## Mn2Fe (C2/m, No. 12), (100) face, 4.3 Å thin film
MACE-MPA-0 (machine-learned potential) results
surface energy: 2.53 J/m2

## Sr2Ti2AsSbOF2 (I4mm), (100) surface, 4.0 Å film
SevenNet-0 (machine-learned potential) results
surface energy: 0.67 J/m2